Simulation summary

VAsO4 in P21/c | r2SCAN+U (remark: the magnetic order is undecided) | net magnetic moment μ 0.33 μB/atom
TiRhAs in Pnma | r2SCAN+rVV10 | E_f -0.98 eV/atom